First-principles data

r2SCAN meta-GGA gives Sr3Ga2N4 [C2/c] an elastic stiffness constant C11 of 164 GPa, an elastic stiffness constant C12 of 63.6 GPa, an elastic stiffness constant C13 of 66.9 GPa, an elastic stiffness constant C22 of 186 GPa, an elastic stiffness constant C23 of 60.6 GPa and an elastic stiffness constant C33 of 154 GPa.

r2SCAN meta-GGA predicts that Ta3CoAl2N [Fd-3m] has an elastic stiffness constant C11 of 433 GPa, an elastic stiffness constant C12 of 125 GPa and an elastic stiffness constant C44 of 158 GPa.